[HSE06 at r2SCAN's lattice] alpha-quartz silica, Li_i–C_O complex, charge 0, C1 symmetry, local vibrational mode: the 2nd highest of 2 found about its light atoms, in a phonon gap (remark: its lab check passed, but had no case like this; further local modes may be missing; may lie within the host's longitudinal optical band): harmonic wavenumber = 906 cm^-1
[BEEF-vdW on rev-vdW-DF2 geometries] Ag(111) (clean surface), ordered monolayer of the thiol C12H10S (R-SH → RS* + ½ H2, R = biphenyl-4-yl), 4.63 molecules/nm², 2 per cell (remark: not checked against measurements; without the metal adatoms that real thiolates bind): per-molecule reaction energy ΔEr (from the uncoated surface and gaseous reactant, ΔEr < 0 favorable) = -0.66 eV